Simulation summary

When a surface Si atom (bonded to H and 3 Si, and to Ni of the adsorbate; 0.2 Å below the adsorbate-free surface's top heavy atom) beside the adsorbed product of the step Si-H* + Ni(iPr-amd)2 → Si-Ni(iPr-amd)* + HiPr-amd (iPr-amd = N,N'-diisopropylacetamidinato) on 2×1-reconstructed Si(100) slab with both atoms of every dimer singly H-terminated (at a coverage of 0.85/nm²) is calculated with HSE06 ΔSCF on r²SCAN+rVV10 geometries (remark: its lab check passed, but had no case like this; the product may have lower forms), the Si 2p3/2 core-level binding energy (CLBE, from the surface's pre-adsorption vacuum level, aligned to one measured peak) is 104.18 eV and the binding energy offset of the silicon 2p3/2 photoemission peak from the substrate's own peak is 0.27 eV. When a surface Si atom (bonded to 3 N, and to N of the adsorbate; 0.4 Å above the adsorbate-free surface's top heavy atom; Si-N 1.69 to 1.82 Å, Si-adsorbate N 1.72 Å) beside reacted Hf(NMe2)4 (split into C6H17HfN3 (on N and Si), H (on N) and C2H6N (on Si)) on clean β-Si3N4(10-10) surface (at a coverage of 0.76/nm²) is calculated with r²SCAN ΔSCF on r²SCAN+rVV10 geometries (remark: its lab check passed, but had no case like this; other products may be lower), the Si 2p3/2 core-level binding energy (CLBE, from the surface's pre-adsorption vacuum level, aligned to one measured peak) is 107.93 eV, the binding energy offset of the silicon 2p3/2 photoemission peak from the substrate's own peak is 0.54 eV, the initial-state contribution to the Si 2p3/2 core-level shift relative to the substrate peak is 0.51 eV and the Si 2p3/2 XPS shift due to final-state effects, measured from the substrate's own peak is 0.03 eV. We ran r²SCAN ΔSCF on r²SCAN+rVV10 geometries on a surface Si atom (bonded to 4 Ni and Si, and to O of the adsorbate; 0.1 Å above the adsorbate-free surface's top heavy atom; one of 2 alike) beside intact adsorbed SO2 on clean NiSi(010) (Pnma setting, b the shortest axis) (at a coverage of 0.89/nm²) (remark: its lab check passed, but had no case like this; the thin slab distorts; the surface is metastable, as it has a lower form) and found that its binding energy of the Si 2p3/2 photoemission line (zero at the Fermi level, calibrated using one measured line) is 99.85 eV, its binding energy offset of the silicon 2p3/2 photoemission peak from the substrate's own peak is 0.29 eV, its initial-state contribution to the Si 2p3/2 core-level shift relative to the substrate peak is 0.12 eV and its Si 2p3/2 XPS shift due to final-state effects, measured from the substrate's own peak is 0.17 eV.